r2SCAN meta-GGA gives Ta3Mo5 (Immm) a calculated energy gap including spin-orbit interaction of 0.00 eV. r2SCAN meta-GGA predicts that Ho3Pd2Ga9 (Immm) has a Ga 4p PDOS per atom integrated over occupied states of 2.2 and a normalized first moment of the occupied Ga 4p projected density of states about E_F of -3.97 eV.